Computed values

Compound	Space group	System	Functional	Remark	Result	measured
Ca2TaNb3Ru6	I4mm	-	AM05	doubtful: it includes the strain energy of another functional's geometry	energy of mixing from CaNb2Ru3 and CaTa2Ru3 in the P4/mmm structure 0.641 meV/atom	-
Sc5In2Al	Fmmm	Si substituting for Al, 1 in 4	r2SCAN	-	lattice constant a 6.236 Å; lattice constant b 6.236 Å; lattice constant c 18.04 Å; mean distance from the doped site to its 12 nearest neighbours 3.127 Å; change in volume per atom -0.998 %	-
NiPo	P63/mmc	-	LDA	-	density of states within about 0.2 eV of the Fermi level 0.585 states/eV per atom; mean Fermi velocity 5.487 10⁵ m/s; shear modulus (Hill average) 38.82 GPa; Young's modulus (Hill average) 103.8 GPa; elastic constant C11 156.5 GPa; elastic constant C12 82.52 GPa	-
HfNb3V2N6	P3m1	neutral V vacancy (site 1 of 2), 48-atom cell, from the pure elements	PET-MAD-S 1.6 (machine-learned potential)	-	formation energy 2.94 eV	-
tetragonal La₂TiIr₃Si₄	P-4m2	-	HISS	-	density of states within about 0.4 eV of the Fermi level 0.486 states/eV per atom	-
cubic Ba₂SrMnS₆	Fm-3m	-	OFR2	doubtful: it includes the strain energy of another functional's geometry	formation energy -1.40 eV/atom	-
tetragonal La₂AuGe	P4/mmm	-	PBEsol	-	density of states within about 0.4 eV of the Fermi level 0.836 states/eV per atom	-
TiV5	C2/m	(110) surface, 14.5 Å film	LDA	doubtful: it includes the strain energy of another functional's geometry	surface energy 2.69 J/m2	-
kyanite (Al₂SiO₅)	-	Si-site Cu (Cu_Si) (site 2 of 2), site fraction 1/8	optB88-vdW	-	theoretical widest gap near the Fermi level 4.793 eV; theoretical gap between filled and empty levels 0.352 eV	undoped Al2SiO5 (kyanite, P-1): band gap = 9.4 eV (300 K, normal-incidence specular reflectance)
CaZnIn	P31m	neutral Zn vacancy, 27-atom cell	PBEsol	-	density of states within about 0.4 eV of the Fermi level 0.528 states/eV per atom	-
tetragonal SrMg₂PtGe	I4mm	Mg-site Ag (Ag_Mg), site fraction 1/10	PBEsol	-	substitution energy 0.66 eV	-
monoclinic MnCo₂CuN	P2/m	Cu-site Ni (Ni_Cu), site fraction 1/6	r2SCAN	-	substitution energy -0.11 eV	-
tetragonal Hf₄CuZn₃	P4/mmm	-	HSE06	-	density of states within about 0.4 eV of the Fermi level 0.542 states/eV per atom	-
tetragonal Sc₃SiN(100) surface	P4/mbm	thickness t = 6.0 Å	r2SCAN	-	density of states within about 0.2 eV of the Fermi level 1.010 states/eV per atom	-
Ag₂AlF₅	-	(010) thin film, ca. 14 Å thick, in the ordered crystal's own setting, outermost F sites occupied by H	HSEsol	-	theoretical smallest direct gap 2.863 eV	-
cubic LiTiFePt(110) surface	F-43m	thickness t = 4.2 Å	PBEsol	doubtful	magnetic moment 0.34 μB/atom	-
cubic tantalum(311) surface	Im-3m	thickness t = 3.5 Å	r2SCAN	-	mean distance to the nearest neighbour 2.633 Å; distance between the film's outermost nuclei 2.425 Å; shortest distance between two atoms 2.482 Å	-
tetragonal CuFe₄Pd₂Ni	P4/mmm	-	PBEsol+DMFT	-	largest lasting moment of a d shell in the paramagnet 2.501 μB; largest instantaneous moment of a d shell 2.743 μB	-
rhombohedral MgAu₄Zn₂Al(10-10) surface	R-3m	thickness t = 5.2 Å	r2SCAN	-	surface energy 0.67 J/m2	-
trigonal SrMgAu₂Ga₂(10-10) surface	P-3m1	thickness t = 15.4 Å	PET-OMat-S (machine-learned potential)	-	surface energy 0.92 J/m2	-
orthorhombic ordered BaSe₀.₅Te₀.₅(010) surface	Pmmn	thickness t = 16.9 Å	SCAN	-	ionization potential 4.36 eV	-
monoclinic ordered CuIn₀.₅Al₀.₅O₂	P2/m	O-site Cl (Cl_O) (next to 1 Al, 1 Cu and 2 In), site fraction 1/16	r2SCAN	doubtful	substitution energy 4.49 eV	-
Ge11Si	P-4m2	neutral Cu interstitial, 24-atom cell	PBEsol	-	theoretical gap between filled and empty levels 0.000 eV	-
orthorhombic Pd₅AuAg₂	Pbam	neutral Ag vacancy (V_Ag), 32-atom supercell, referenced to the pure elements	SevenNet-l3i5 (machine-learned potential)	-	formation energy 1.32 eV	-
monoclinic platinum tribromide	C2/c	-	r2SCAN	-	mean distance from Br to its 2 nearest neighbours 2.569 Å	-
tetragonal yttrium dicarbide	I4/mmm	C-site Se (Se_C), site fraction 1/16	HISS	-	density of states within about 0.4 eV of the Fermi level 0.189 states/eV per atom	-
tetragonal BeAg₂SnTe₄(100) surface	I-42m	thickness t = 9.1 Å	HSE06	-	ionization potential 5.22 eV	-
orthorhombic TiMoAl₂(100) surface	Imm2	thickness t = 12.2 Å	PBEsol	-	density of states within about 0.2 eV of the Fermi level 0.857 states/eV per atom	-
triclinic CrZnSF₅	P1	neutral F vacancy (V_F) (site 8 of 10), 32-atom simulation cell	PBEsol	doubtful: the moment doesn't fit the electron count, so bands are partly filled on this k-mesh	net spin moment of the cell 12.34 μB; largest spin moment on one atom 2.454 μB	-
tetragonal sodium tetrathiotantalate(100) surface	I-42m	thickness t = 15.4 Å	WC	-	theoretical band gap 1.77 eV	-
trigonal BaZn₂Sb₂(11-20) surface	P-3m1	thickness t = 9.1 Å	HSE06	-	theoretical band gap 1.22 eV	-
Ti2Ni	Fd-3m	Mn substituting for Ti (6-fold site), 1 in 16	PBEsol	-	lattice constant a 11.07 Å; mean distance from the doped site to its 6 nearest neighbours 2.382 Å; change in volume per atom -2.043 %	-